monoclinic zirconia, complex of a hafnium atom occupying a zirconium lattice site and interstitial fluorine, charge -1, atom: F with 3 Zr at 2.18 to 2.44 Å and 6 O at 2.28 to 2.63 Å, part of the defect by PBEsol ΔSCF on r2SCAN geometries (remark: such values missed their lab check, which had only other elements) → F 1s XPS chemical shift vs. F on the O site (q = +1) -1.85 eV
monoclinic HfO2(001) after amination, with bridge-bonded NH2 at 3.8 nm⁻² and bridge-bonded OH at 3.8 nm⁻², F atom (bonded to C; one of 6 alike) of intact adsorbed hexafluoroacetylacetone (enol), surface coverage 0.95 nm⁻² by PBEsol ΔSCF on r2SCAN+rVV10 geometries (remark: not checked against measurements; the surface is metastable, as it has a lower form; at best metastable, as a reacted form is lower; a bond of the surface opens) → core-level F 1s binding-energy shift relative to F bonded to C in gaseous Hhfac, a mean over 6 such atoms -1.88 eV
zircon (ZrSiO4), complex of a fluorine atom occupying an oxygen lattice site and a zirconium vacancy, charge -3, atom: F with 1 Si at 1.62 Å and 1 Zr at 2.42 Å, part of the defect by PBEsol ΔSCF on r2SCAN geometries (remark: such values missed their lab check, which had only other elements) → F 1s XPS chemical shift vs. F on the O site (q = +1) -1.98 eV
alpha-Al2O3 [R-3c], F on O's site next to La on Al's site, charge -1, atom: F with 2 Al at 1.81 to 2.03 Å, 4 O at 2.17 to 2.29 Å and 1 La at 2.33 Å, part of the defect by PBEsol ΔSCF on r2SCAN geometries (remark: such values missed their lab check, which had only other elements) → F 1s XPS chemical shift vs. F on the O site (q = +1) -3.71 eV
bare (0001) β-Si3N4, F atom (bonded to Si of the surface; F-surface Si 1.61 Å) of reacted CF4 (split into CF2 (on N) and 2 × F (on Si)), surface coverage 0.67 nm⁻² by r2SCAN ΔSCF on r2SCAN+rVV10 geometries (remark: not checked against measurements; the surface is metastable, as it has a lower form; other products may be lower) → F 1s core-electron binding energy shift (ΔCEBE) relative to F bound to C in an isolated CF4 molecule -3.76 eV, initial-state contribution to the F 1s core-level shift relative to F bonded to C in gas-phase CF4 -1.44 eV, final-state contribution to the F 1s core-level shift relative to F bonded to C in gas-phase CF4 -2.32 eV
ordered Hf0.5Zr0.5O2 [Pc, no. 7], complex of a fluorine atom occupying an oxygen lattice site and an yttrium atom occupying a hafnium lattice site, polar orthorhombic phase, Hf and Zr in alternate (001) planes, charge -2, on the O site with 2 Zr at 2.04 to 2.16 Å and 1 Hf at 2.13 Å, atom: F with 2 Zr at 2.18 to 2.19 Å, 1 Y at 2.35 Å and 4 O at 2.51 to 2.66 Å, part of the defect by PBEsol ΔSCF on r2SCAN geometries (remark: such values missed their lab check, which had only other elements) → F 1s XPS chemical shift vs. F on the O site (q = +1) -0.63 eV
NH-terminated TiN(111) (1 ML of NH on the sites of the next N layer), F atom (bonded to Ti of the surface; one of 2 alike) of reacted XeF2 (split into Xe (with no bond to the surface) and 2 × F (on Ti)), surface coverage 1.08 nm⁻² by r2SCAN ΔSCF on r2SCAN+rVV10 geometries (remark: not checked against measurements; an idealized termination; other products may be lower) → ΔBE(F 1s) vs. F bonded to Xe in XeF2(g) (adsorbate-free surface work function Φ added) -4.98 eV, F 1s BE shift, initial-state part (adsorbate-free surface WF added, reference: F bonded to Xe in gas-phase XeF2) -3.08 eV, F 1s BE shift due to final-state effects, referenced to F bound to Xe in XeF2 vapor (WF of the adsorbate-free surface added to the BE) -1.90 eV
bare (010) β-Ga2O3, F atom (in F3Si; bonded to Si, and to Ga of the surface) of reacted SiF4 (split into F3Si (on Ga and O) and F (on Ga)), surface coverage 0.73 nm⁻² by PBEsol ΔSCF on r2SCAN+rVV10 geometries (remark: not checked against measurements; the surface is metastable, as it has a lower form; other products may be lower) → F 1s core-electron binding energy shift (ΔCEBE) relative to F bound to Si in an isolated SiF4 molecule -0.84 eV
cubic Y2O3 [Ia-3], F on O's site next to F on O's site, charge 0, atom: F with 4 Y at 2.32 to 2.46 Å, 1 F at 2.48 Å and 4 O at 2.58 to 2.71 Å, part of the defect by HSE06 ΔSCF on r2SCAN geometries (remark: such values missed their lab check, which had only other elements) → F 1s XPS chemical shift vs. F on the O site (q = +1) -1.64 eV
bare MgO(100), F atom (bonded to Cl, and to Mg of the surface; one of 2 alike) of intact adsorbed ClF3, coverage 0.71 per nm² by PBEsol ΔSCF on r2SCAN+rVV10 geometries (remark: not checked against measurements; at best metastable, as a reacted form is lower; less sure, as electrons probably drifted into a level that the hole pulls down) → F 1s core-electron binding-energy shift relative to molecular ClF3 in the gas phase, F bound to Cl at 1.71 Å -3.30 eV
bare rutile TiO2(110), F atom (bonded to 2 Ti of the surface) of reacted MoF6 (split into F4MoO (with O from the slab, on O and Ti) and 2 × F (on Ti)), coverage 0.87 per nm² by PBEsol ΔSCF on r2SCAN+rVV10 geometries (remark: not checked against measurements; other products may be lower) → F 1s core-electron binding energy shift (ΔCEBE) relative to F bound to Mo in an isolated MoF6 molecule -2.69 eV
Al(111) (clean surface), F atom (in C4F4; bonded to C; one of 4 alike) of reacted hexafluorobutadiene (split into 2 × F (on Al) and C4F4 (on Al)), surface coverage 0.91 nm⁻² by r2SCAN ΔSCF on r2SCAN+rVV10 geometries (remark: not checked against measurements; other products may be lower) → core-level F 1s binding-energy shift (relative to F bonded to C in gaseous C4F6, a weighted mean over 6 such atoms, after adding the adsorbate-free surface's work function) -4.80 eV, initial-state part of the F 1s shift (relative to F bonded to C in gaseous C4F6, a weighted mean over 6 such atoms, after adding the adsorbate-free surface's work function) -2.16 eV, final-state (screening) part of the F 1s shift (relative to F bonded to C in gaseous C4F6, a weighted mean over 6 such atoms, after adding the adsorbate-free surface's work function) -2.64 eV
gallium nitride (GaN), complex of a zinc atom occupying a gallium lattice site and interstitial fluorine, charge 0, atom: F with 1 N at 1.53 Å and 1 Zn at 1.94 Å, part of the defect by r2SCAN ΔSCF (remark: such values missed their lab check, which had only other elements) → F 1s XPS chemical shift vs. F on the N site (q = +2) -0.92 eV, initial-state contribution to the F 1s core-level shift relative to substitutional F on the N site in charge state +2 -0.61 eV, final-state contribution to the F 1s core-level shift relative to F on the N site in charge state +2 -0.31 eV
Ir(111), with a quarter layer of O in fcc hollows (2×2), F atom (bonded to Ti; one of 2 alike) of intact adsorbed TiF4, coverage 0.98 per nm² by r2SCAN ΔSCF on r2SCAN+rVV10 geometries (remark: not checked against measurements; partly dissociated, with a bond stretched by over 18%; a bond of the surface opens) → ΔBE(F 1s) vs. F bonded to Ti in TiF4(g) (adsorbate-free surface work function Φ added) -4.08 eV, F 1s BE shift, initial-state part (adsorbate-free surface WF added, reference: F bonded to Ti in gas-phase TiF4) -1.77 eV, F 1s BE shift due to final-state effects, referenced to F bound to Ti in TiF4 vapor (WF of the adsorbate-free surface added to the BE) -2.31 eV
α-cristobalite SiO2(101) with a surface Si–CH3 density of 4.9 nm⁻², F atom (in ClF, which has no bond to the surface; bonded to Cl) of reacted ClF3 (split into ClF (with no bond to the surface), CH3F (with CH3 from the slab, with no bond to the surface) and F (on Si)), surface coverage 0.61 nm⁻² by r2SCAN ΔSCF on r2SCAN+rVV10 geometries (remark: not checked against measurements; other products may be lower; less sure, as electrons probably drifted into a level that the hole pulls down) → E_B(F 1s) minus mean E_B of the 3 F bonded to Cl in gaseous ClF3 -1.01 eV, screening contribution to the F 1s CLS with respect to F bonded to Cl in ClF3(g), averaged over 3 such reference atoms -0.74 eV
4H-silicon carbide, complex of an arsenic atom occupying a silicon lattice site and a fluorine atom occupying a carbon lattice site, 4H polytype, charge +2, on the C site with 4 Si at 1.89 Å and the Si site with 4 C at 1.89 to 1.90 Å, atom: F with 2 Si at 1.83 to 1.84 Å, part of the defect by HSE06 ΔSCF on r2SCAN geometries (remark: such values missed their lab check, which had only other elements) → F 1s XPS chemical shift vs. F on the C site (q = +1) 0.37 eV
Ta(110) (clean surface), F atom (bonded to 3 Ta of the surface; one of 4 alike) of reacted hexafluorobutadiene (split into 4 × F (on Ta) and C4F2 (on Ta)), surface coverage 0.81 nm⁻² by r2SCAN ΔSCF on r2SCAN+rVV10 geometries (remark: not checked against measurements; other products may be lower) → core-level F 1s binding-energy shift (relative to F bonded to C in gaseous C4F6, a weighted mean over 6 such atoms, after adding the adsorbate-free surface's work function) -4.31 eV, initial-state part of the F 1s shift (relative to F bonded to C in gaseous C4F6, a weighted mean over 6 such atoms, after adding the adsorbate-free surface's work function) -0.56 eV, final-state (screening) part of the F 1s shift (relative to F bonded to C in gaseous C4F6, a weighted mean over 6 such atoms, after adding the adsorbate-free surface's work function) -3.75 eV
Mo(110) (clean surface), F atom (bonded to C) of intact adsorbed CF3, surface coverage 0.89 nm⁻² by RPBE ΔSCF on r2SCAN+rVV10 geometries (remark: not checked against measurements) → ΔBE(F 1s) vs. F bonded to H in HF(g) (adsorbate-free surface work function Φ added) -2.91 eV
α-beryllium oxide, complex of a fluorine atom occupying an oxygen lattice site and a fluorine atom occupying an oxygen lattice site, charge 0, atom: F with 3 Be at 1.55 to 1.97 Å, part of the defect by HSE06 ΔSCF on r2SCAN geometries (remark: such values missed their lab check, which had only other elements) → F 1s XPS chemical shift vs. F on the O site (q = +1) -1.67 eV
adsorbate-free (100) surface of Si0.5Ge0.5 with p(2×2)-ordered tilted dimers, F atom (bonded to Si of the surface) of reacted BF3 (split into BF2 (on Ge) and F (on Si)), surface coverage 0.82 nm⁻² by PBEsol ΔSCF on r2SCAN+rVV10 geometries (remark: not checked against measurements; one random arrangement of the alloy; other products may be lower) → F 1s core-electron binding energy shift (ΔCEBE) relative to F bound to B in an isolated BF3 molecule -4.51 eV
pristine CoSi2(111) terminated by a complete Si–Co–Si triple layer, F atom (in C4F5; bonded to C; one of 5 alike) of reacted hexafluorobutadiene (split into C4F5 (on Co and Si) and F (on Si)), surface coverage 0.91 nm⁻² by RPBE ΔSCF on r2SCAN+rVV10 geometries (remark: not checked against measurements; other products may be lower) → core-level F 1s binding-energy shift (relative to F bonded to C in gaseous C4F6, a weighted mean over 6 such atoms, after adding the adsorbate-free surface's work function) -4.00 eV
a-Si2N2O carrying 1.7 NH2, 3.4 OH and 3.4 NH groups per square nanometre, F atom (bonded to Hf; one of 2 alike) of intact adsorbed HfF4, surface coverage 0.85 nm⁻² by PBEsol ΔSCF on r2SCAN+rVV10 geometries (remark: not checked against measurements; one small patch, and a learned potential made the glass; the surface is metastable, as it has a lower form) → F 1s core-electron binding energy shift (ΔCEBE) relative to F bound to Hf in an isolated HfF4 molecule -3.12 eV
alpha-quartz GeO2 [P3121], F on O's site next to Y on Ge's site, charge -2, atom: F with 1 Ge at 1.97 Å, 1 Y at 2.23 Å and 3 O at 2.44 to 2.51 Å, part of the defect by HSE06 ΔSCF on r2SCAN geometries (remark: such values missed their lab check, which had only other elements) → F 1s XPS chemical shift vs. F on the O site (q = +1) -4.82 eV
CaF2 [Fm-3m], Na on Ca's site next to interstitial H, charge 0, atom: F with 1 H at 1.13 Å, 1 F at 2.26 Å, 3 Ca at 2.48 to 2.52 Å and 1 Na at 2.54 Å, 1.1 Å from the defect by PBEsol ΔSCF on r2SCAN geometries (remark: such values missed their lab check, which had only other elements) → E_B(F 1s) − E_B(F 1s, perfect crystal) 1.82 eV